CeO2 [Fm-3m, No. 225], fluorite structure, (001)[110] shear, other stress components relaxed by r2SCAN (remark: past the first instability in r2SCAN) => bond distance r_Ce–O (bond with the largest elongation, shear strain 24.5%) 2.667 Å, bond distance r_Ce–O (bond with the largest elongation, shear strain 28%) 2.729 Å, bond distance r_Ce–O (bond with the largest elongation, shear strain 29.8%) 2.768 Å, bond distance r_Ce–O (bond with the largest elongation, shear strain 31.5%) 2.802 Å, bond distance r_Ce–O (bond with the largest elongation, shear strain 35%) 2.887 Å